Hf1 Pt1 S2 Se2 (space group R-3m), temperature: 300
functional: r²SCAN+D4
r2SCAN BTE 4ph share of heat-carrying phonon scattering at room temperature: 10 %
r2SCAN BTE mean free path Λ50 at 50% thermal conductivity accumulation at room temperature: 114.8 nm

Pt1 Se2 (space group Fd-3m), temperature: 300
functional: r²SCAN
r2SCAN BTE 4ph share of heat-carrying phonon scattering at room temperature: 5 %
r2SCAN BTE mean free path Λ50 at 50% thermal conductivity accumulation at room temperature: 376.6 nm
lattice thermal conductivity enhancement on isotopic purification at room temperature (r2SCAN): 3.0 %

Cr1 Mg1 O4 (space group Cmcm), temperature: 300
functional: r²SCAN
r2SCAN BTE 4ph share of heat-carrying phonon scattering at room temperature: 9 %
r2SCAN BTE mean free path Λ50 at 50% thermal conductivity accumulation at room temperature: 23.0 nm

RbSrBiO3 (space group P63), temperature: 300
functional: r²SCAN
r2SCAN BTE 4ph share of heat-carrying phonon scattering at room temperature: 27 %
r2SCAN BTE mean free path Λ50 at 50% thermal conductivity accumulation at room temperature: 3.3 nm

In2 Se3 (space group Imm2), temperature: 300
functional: r²SCAN
r2SCAN BTE 4ph share of heat-carrying phonon scattering at room temperature: 30 %
r2SCAN BTE mean free path Λ50 at 50% thermal conductivity accumulation at room temperature: 16.9 nm

Mg1 Nb2 O4 (space group Imm2), temperature: 300
functional: r²SCAN
r2SCAN BTE 4ph share of heat-carrying phonon scattering at room temperature: 3 %
r2SCAN BTE mean free path Λ50 at 50% thermal conductivity accumulation at room temperature: 36.6 nm

K1 O4 Re1 (space group I41/a), temperature: 300
functional: r²SCAN
r2SCAN BTE 4ph share of heat-carrying phonon scattering at room temperature: 20 %
r2SCAN BTE mean free path Λ50 at 50% thermal conductivity accumulation at room temperature: 11.2 nm

Br1 I1 Zr1 (space group P-3m1), temperature: 300
functional: r²SCAN+rVV10
r2SCAN BTE 4ph share of heat-carrying phonon scattering at room temperature: 4 %
r2SCAN BTE mean free path Λ50 at 50% thermal conductivity accumulation at room temperature: 75.1 nm

CdCl2 (space group Pnnm), temperature: 300
functional: r²SCAN+rVV10
r2SCAN BTE 4ph share of heat-carrying phonon scattering at room temperature: 14 %
r2SCAN BTE mean free path Λ50 at 50% thermal conductivity accumulation at room temperature: 10.1 nm

Ga2 Ge1 S5 (space group Imm2), temperature: 300
functional: r²SCAN
r2SCAN BTE 4ph share of heat-carrying phonon scattering at room temperature: 12 %
r2SCAN BTE mean free path Λ50 at 50% thermal conductivity accumulation at room temperature: 53.7 nm

La4 N2 O2 Se1 (space group R3m), temperature: 300
functional: r²SCAN
r2SCAN BTE 4ph share of heat-carrying phonon scattering at room temperature: 13 %
r2SCAN BTE mean free path Λ50 at 50% thermal conductivity accumulation at room temperature: 19.1 nm

irarsite (IrAsS) (space group P213), temperature: 300
functional: r²SCAN
r2SCAN BTE 4ph share of heat-carrying phonon scattering at room temperature: 2 %
r2SCAN BTE mean free path Λ50 at 50% thermal conductivity accumulation at room temperature: 205.4 nm

Cd1 Cs4 P2 (space group R-3m), temperature: 300
functional: r²SCAN+rVV10
r2SCAN BTE 4ph share of heat-carrying phonon scattering at room temperature: 16 %
r2SCAN BTE mean free path Λ50 at 50% thermal conductivity accumulation at room temperature: 13.0 nm

B2 Na1 O6 Ta1 (space group P-31c), temperature: 300
functional: r²SCAN
r2SCAN BTE 4ph share of heat-carrying phonon scattering at room temperature: 13 %
r2SCAN BTE mean free path Λ50 at 50% thermal conductivity accumulation at room temperature: 24.4 nm

lithium niobate-type MgTiO3, temperature: 300
functional: r²SCAN
r2SCAN BTE 4ph share of heat-carrying phonon scattering at room temperature: 4 %
r2SCAN BTE mean free path Λ50 at 50% thermal conductivity accumulation at room temperature: 31.0 nm

Be1 Cu2 Se4 Si1 (space group I-4), temperature: 300
functional: r²SCAN
r2SCAN BTE 4ph share of heat-carrying phonon scattering at room temperature: 12 %
r2SCAN BTE mean free path Λ50 at 50% thermal conductivity accumulation at room temperature: 148.6 nm